DFT results

Q: What does HISS give for an O dangling bond (backed by one Al) with F in place of the O near the interface of amorphous Al2O3 on monolayer MoS2 (0.3 Å into the amorphous Al2O3 from interface 2) (remark: one site in one model; includes a wider rearrangement of the stack; not checked against measurements)?
A: The passivation reaction energy (negative if exothermic) exchanging atoms with F2 molecules and O2 molecules (Fermi level at mid-gap of monolayer MoS2) is -2.90 eV.